We ran r2SCAN on an interstitial H2O (molecular or as 2 OH) in amorphous InGaZnO$_4$ quenched at 270 K/ps (charge 0, as two hydroxyls, with O bonded to Ga at 1.88 Å, In at 2.14 Å, and O bonded to Ga at 1.90 Å, In at 2.24 Å) (remark: a learned potential made the glass) and found that its highest harmonic LVM wavenumber of the defect in a rigid host is 3687 1/cm and its average net Bader charge on that O is -1.29 e.